{"formula": "MnIrCoGe", "sg": "F-43m", "case": "at 12 GPa", "xc": "LAK", "net magnetic moment [μB/atom]": 1.26}